First-principles data

[RPBE//rev-vdW-DF2] HCOOH adsorbed on Ru(0001) precovered with 1.9 (MeCp) per nm², 1.59 nm² cell (remark: the same calculation in rev-vdW-DF2 missed its lab check on clean surfaces): adsorption energy (negative if bound) = -0.03 eV